Simulation summary

- largely disordered Cu3La on top of HfSiO4, with 7 interfacial O atoms per nm²: r2SCAN meta-GGA (remark: a learned potential made the glass) work function Φ of the detached electrode 2.692 eV
- Cu2ZnSiS4(110)/CdZnTe2(001) [zincblende (100)]: r2SCAN+rVV10 ideal work of separation 0.34 J/m², shortest interfacial contact distance 2.39 Å, potential step due to the interface dipole 0.02 eV